{"compound": "ZnCuYCa", "space_group": "No. 216", "method": "DFT-r2SCAN", "enthalpy of formation [eV atom⁻¹]": -0.20}